Computed values

Formula  Symmetry  Functional  Remark  Formation energy per atom [eV per atom]
Pd$_3$TeS$_3$Se$_2$  P3m1, no. 156  PET-MAD-S 1.6 (machine-learned potential)  doubtful: it includes the strain energy of another functional's geometry  -0.3
Zr$_6$CuBi$_2$  P-62m, no. 189  HSE06  -  -0.4